hafnium zirconium germanide HfZrGe2 (space group #166), neutral Vac_Ge, 52-atom supercell; SCAN+rVV10; density of states within about 0.4 eV of the Fermi level 0.270 states/eV per atom
Ba2CaPd3Bi4 intermetallic (space group #115), neutral Vac_Pd (5-fold site), 30-atom supercell; r2SCAN meta-GGA; density of states within about 0.4 eV of the Fermi level 0.490 states/eV per atom
TbCoC (space group P42/mmc); r2SCAN meta-GGA; density of states within about 0.4 eV of the Fermi level 0.755 states/eV per atom; spin polarisation near the Fermi level -56.24 %; largest spin moment on one atom 5.888 μB
barium strontium chromium oxide Ba2SrCr2O8 (space group #160), neutral Vac_Cr (site 1 of 2), 26-atom supercell; r2SCAN meta-GGA; density of states within about 0.4 eV of the Fermi level 0.409 states/eV per atom; largest spin moment on one atom 0.963 μB
VTi3C3N (space group R3m), As substituting for N, 1 in 4; r2SCAN meta-GGA; density of states within about 0.4 eV of the Fermi level 0.320 states/eV per atom
HfZr2Cu intermetallic (space group #123); rev-vdW-DF2; density of states within about 0.4 eV of the Fermi level 0.885 states/eV per atom
PtPdSn4 (space group P4/mmm), neutral Pd interstitial, 24-atom cell; HSE06 hybrid DFT; density of states within about 0.4 eV of the Fermi level 0.335 states/eV per atom
barium titanium tantalum oxide Ba2TiTaO6 (space group #225), neutral Ta_Ti, 40-atom supercell; r2SCAN meta-GGA (remark: doubtful); density of states within about 0.4 eV of the Fermi level 0.238 states/eV per atom